DFT results

We ran LDA on rhombohedral B₂PN in No. 160 and found that its volume is 8.5 Å³ per atom.

We ran r²SCAN on Co3NiFe4 in Im-3m and found that its net moment is 2.29 μB per atom.

We ran r²SCAN on Sr2Mg2Zn2Si3Ge in C2 and found that its lowest optical phonon at the zone centre (negative if imaginary) is 87.18 cm⁻¹.

We ran LDA+U on rhombohedral FeAsF₆ in No. 148 (remark: not the ground state) and found that its computed band gap is 1.13 eV.

We ran GAM on rhombohedral BaSrLaRuO₆ in No. 146 (remark: not the ground state) and found that its computed band gap is 0.78 eV.

We ran OFR2 on Sc2N in P63mc (+3.6% biaxial strain in the (11-20) plane) and found that its density of states within about 0.2 eV of the Fermi level is 0.810 states/eV per atom, its energy relative to the unstrained cell is 26.96 meV/atom and its mean in-plane stress, positive in tension is 7.424 GPa.

We ran r²SCAN on hexagonal TiHf₂B₆ in No. 191 and found that its bulk modulus is 260 GPa.

When Ga5N2P2As in R3m is calculated with r²SCAN, the lowest optical phonon at the zone centre (negative if imaginary) is 54.54 cm⁻¹.

We ran r2SCAN+rVV10 on monoclinic TiCr₅ in No. 12 (-2.4% biaxial (010) strain at constant perpendicular cell length) and found that its density of states within about 0.2 eV of the Fermi level is 0.593 states/eV per atom.

When hexagonal La₃ZnAl₃Si₂ in No. 189 is calculated with PBEsol (remark: without LO-TO splitting), the top optical phonon is 275 cm⁻¹.

We ran r2SCAN+SOC on HfTiIn in P4/nmm and found that its volume is 21.3 Å³ per atom.

We ran r2SCAN+rVV10 on tetragonal Cs₃AuBr₂ in No. 139 and found that its energy of formation is -1.53 eV per atom.

We ran HSE06 on monoclinic strontium orthogermanate (Sr₂GeO₄) in No. 11 and found that its volume is 15.9 Å³ per atom.

When monoclinic Ta₂VCo₂Ru in No. 12 is calculated with HSEsol, the lowest optical phonon at the zone centre (negative if imaginary) is 84.94 cm⁻¹.

When CsRbK2BeAs2 in R3m is calculated with TM, the energy of formation is -0.39 eV per atom.

We ran r²SCAN on Cu2CdSnSeS3 in Cm and found that its mean distance from Se to its 4 nearest neighbours is 2.525 Å and its mean distance from S to its 4 nearest neighbours is 2.402 Å.

When orthorhombic ZrAu₂In in No. 47 (in the ZrIr₂In lattice) is calculated with r²SCAN, the density of states within about 0.2 eV of the Fermi level is 0.519 states/eV per atom, the mean Fermi velocity is 5.828 10⁵ m/s, the Drude plasma energy (mean over directions) is 5.989 eV and the resistivity times mean free path, ρλ (mean over directions) is 9.700 10⁻¹⁶ Ω m².

We ran rVV10 on trigonal TaWSe₃Te in No. 156 (sheared by +3% between the [0001] and [11̄00] axes) (remark: without LO-TO splitting) and found that its top optical phonon is 273 cm⁻¹.

We ran r²SCAN on BaSbO3 in R-3 (-0.75% biaxial strain in the (11-20) plane) and found that its energy relative to the unstrained cell is 1.013 meV/atom and its mean in-plane stress, positive in tension is -1.565 GPa.

We ran r2SCAN+D3(BJ) on monoclinic In₃GaTeS₃ in No. 6 (biaxially strained by +1.5% in the (001) plane) (remark: without LO-TO splitting) and found that its top optical phonon is 339 cm⁻¹.

We ran PBEsol on tetragonal SrCdZnSi₂ in No. 119 and found that its density of states within about 0.2 eV of the Fermi level is 0.197 states/eV per atom, its Drude plasma energy (mean over directions) is 3.918 eV, its Drude plasma energy (in the basal plane) is 4.203 eV, its Drude plasma energy (along c) is 3.274 eV, its resistivity times mean free path, ρλ (mean over directions) is 27.34 10⁻¹⁶ Ω m² and its resistivity times mean free path, ρλ (in the basal plane) is 24.26 10⁻¹⁶ Ω m².

When rhombohedral Li₂RuGa₃ in No. 166 is calculated with r²SCAN, the lattice constant a is 5.338 Å, the lattice constant c is 11.71 Å, the density is 5.586 g/cm³, the mean distance to the nearest neighbour is 2.601 Å and the mean distance from Li to its 16 nearest neighbours is 3.058 Å.

When trigonal Sc₂O₂Se in No. 164 is calculated with r²SCAN, the hole mass (harmonic mean over directions) is 0.498 m_e.

We ran r²SCAN on rhombohedral SrMg₂As₂O₈ in No. 148 (remark: without LO-TO splitting) and found that its top optical phonon is 915 cm⁻¹.

We ran Hartree-Fock on orthorhombic gallium monoxide (GaO) in No. 71 (under 4 GPa pressure) (remark: doubtful: the k-points may have missed a band edge, or a crossing of bands) and found that its computed band gap is 10.21 eV.

We ran vdW-DF-cx on trigonal GaBNP in No. 156 (biaxially strained by -4.5% in the (101̄0) plane) and found that its energy relative to the unstrained cell is 67.13 meV/atom and its mean in-plane stress, positive in tension is -21.41 GPa.

We ran evGW0@r2SCAN on SrZrF6 in Fm-3m and found that its computed band gap is 11.42 eV.

We ran rVV10 on trigonal AlGeTe₃ in No. 162 and found that its mean electron mass is 0.08 electron masses.

We ran GLLB-SC on orthorhombic ZnCd₃SeTe₃ in No. 25 and found that its hole mass (harmonic mean over directions) is 0.206 m_e.

We ran r2SCAN+SOC on monoclinic Ca₃SnPb₂Se₆ in No. 12 and found that its energy of mixing from CaPbSe2 and CaSnSe2 in the P4/mmm structure is -0.395 meV/atom.

When Eu3InO in Pm-3m is calculated with r²SCAN, the density of states within about 0.2 eV of the Fermi level is 2.484 states/eV per atom, the spin polarisation near the Fermi level is 61.33 % and the largest spin moment on one atom is 6.759 μB.

We ran HISS+SOC on rhombohedral IrB₄ in No. 166 (in the NiB₄ lattice) and found that its computed band gap is 0.00 eV.